First-principles data

[PBE+U] KNiN3O9 (P-6c2): formation energy = -1.04 eV per atom